Formula	Symmetry	System	Functional	Remark	Electron affinity (EA) [eV]
ZnInAsSe	R3m	(11-20) surface, 8.3 Å film	DFT-LDA	-	4.1
BaCdBiF	-	(100) film, about 9 Å thick (on the ordered crystal's own axes), with As for the outermost Bi	GGA-PBEsol	-	2.2
Cd2Zn3Se5	R3m	(11-20) surface, 4.1 Å film	r²SCAN	-	3.5
I6Na2Pt	R-3	freestanding sheet, 2 layers	r2SCAN+D3(BJ)	-	5.0
Hf3S2Se6Ti	C2/m	freestanding sheet, 2 layers	r²SCAN	-	5.4
Cd2OS	Cm	(010) face, 7.7 Å film	HSE	-	4.3
Ga3InSSe3	Pm	freestanding sheet, 2 layers	r2SCAN+D4+SOC	doubtful	3.7
CSY2	P63/mmc	(11-20) face, 3.7 Å film	r²SCAN	-	1.9
Cl2KRb	Fm-3m	(110) face, 10.8 Å film	DFT-LDA	-	1.7
As2YbZn2	P-3m1	(11-20) face, 4.1 Å film	HSE	-	2.9
Bi2Se2Te	R3m	freestanding sheet, 1 layer	PBEsol+D3	doubtful	4.6
Au2BrI	P42cm	sheet, 1 layer	optB88-vdW	doubtful	3.3
Br3K2Tl	Immm	(001) face, 7.0 Å film	HSE12	-	1.2
B2NP	Pmn21	(100) face, 7.2 Å film	GGA-PBEsol	-	4.1
Hf2S4Se2Zr	C2	freestanding sheet, 2 layers	DFT-LDA	-	5.5
AgC4N3	Ima2	freestanding sheet, 2 layers	r2SCAN+D4	-	2.6
UB2O6	C2	sheet, 3 layers	LDA+U+SOC	-	5.0
InO4Ta	Cmmm	(100) face, 6.8 Å film	HISS	-	5.4
Cl4CsCu2Tl	I222	(010) face, 4.0 Å film	HSE	-	2.0
F4MgMn	C2/c	(001) face, 5.5 Å film	r2SCAN+rVV10	-	2.6
N2ScY	I41/amd	(001) face, 13.9 Å film	rev-vdW-DF2	-	3.5
BiS3Sb3Te3	-	freestanding sheet	MS0	-	4.5
Al2AsIn3P4	Imm2	(010) face, 8.1 Å film	HSE	-	3.9
AlBaHSn	-	thin (11-20)-oriented layer, about 11 Å thick (on the ordered crystal's own axes), with I for the outermost H	HSE	-	3.7
Ga2In3P4Sb	Cm	(010) face, 4.1 Å film	r²SCAN	-	3.5
NaNiO2	Pmmn	(100) face, 8.4 Å film	HSE	doubtful	3.4
Ir2NbSb2Y	Pmn21	(100) face, 8.9 Å film	revTPSS	-	3.9
BeTe3Zn2	Imm2	(100) face, 10.4 Å film	PBEsol+D3	-	3.2
As3In5P2	I-4m2	(100) face, 6.4 Å film	GGA-PBEsol	-	4.6
GaInSe3	P21/m	freestanding sheet, 3 layers	HSE12	doubtful	4.1
Mg2Nb2O7	C2/m	(010) face, 8.7 Å film	N12-SX	-	2.6
O4ScTa	Pmn21	(100) face, 7.8 Å film	GGA-PBEsol	-	2.9